Compound & Space group & Case & Functional & Remark & Result \\
\hline
CrP3O9 & P21/c & at 600 K & r2SCAN+U & - & median heat-carrier MFP 4.6 nm; median speed of heat-carrying phonons 2.6 km s⁻¹; median lifetime of heat-carrying phonons 2.1 ps \\
BiAl2S4 & P4/nnc & - & r2SCAN & - & effective mass of the electron polaron 3.5 m_0 \\
tetragonal Hf-Fe-Au compound Hf3Fe2Au & #123 & 197Au Mössbauer spectrum & r2SCAN & - & Au quadrupole splitting -2.09 mm/s; EFG tensor eigenvalue Vzz for Au -19.7 ×10²¹ V/m²; electric field gradient asymmetry η at the gold nucleus 0.00 \\
Fm-3m TaC(100) on R3m Ga3PO7(11-20) & - & - & r2SCAN+rVV10 & - & interface dipole Δ -0.93 eV \\
monoclinic Zr-Fe compound Zr2Fe & #12 & - & r2SCAN with spin–orbit coupling & - & MCA constant 0.38 MJ/m³; magnetocrystalline energy 0.14 meV per magnetic atom \\
hexagonal Ta-Ir compound TaIr3 & #194 & - & r2SCAN & - & EFG tensor eigenvalue Vzz for Ir -11.8 ×10²¹ V/m²; electric field gradient asymmetry η at the iridium nucleus 0.48 \\
monoclinic Mn-Pd-Pt compound Mn2Pd4Pt3 & #12 & - & r2SCAN with spin–orbit coupling & - & MCA constant 2.14 MJ/m³; magnetocrystalline energy 0.90 meV per magnetic atom \\
monolayer MoS2 on Ga(010) & - & - & r2SCAN+rVV10 & - & ΔE_vac on adding the sheet 0.078 eV \\
monoclinic Pr2AuP2O & #12 & 197Au Mössbauer spectrum & r2SCAN & - & Au quadrupole splitting 5.96 mm/s; EFG tensor eigenvalue Vzz for Au 55.2 ×10²¹ V/m²; electric field gradient asymmetry η at the gold nucleus 0.33 \\
tetragonal Fe-Co-Rh compound Fe6CoRh & #123 & - & r2SCAN with spin–orbit coupling & - & orbital magnetic moment of rhodium with spins along c 0.058 Bohr magnetons; Rh orbital magnetic moment (spin quantization axis along a) 0.057 Bohr magnetons \\
K4UO5 & P-1 & - & r2SCAN with spin–orbit coupling & The holes are so heavy that they may hop rather than move in bands, which the calculation assumes & undoped electrical conductivity over relaxation time at 900 K 2.7e-06 ×10¹⁸ per Ω m s \\
AgCuAl2Te4 & I-4 & Mn on Cu's site, in the growth that favours it most & r2SCAN+rVV10 with HSE06 band edges & - & energy of formation for net charge +1 with the electron chemical potential at the VBM -0.39 eV; energy of formation for net charge 0 with the electron chemical potential at the VBM 1.37 eV \\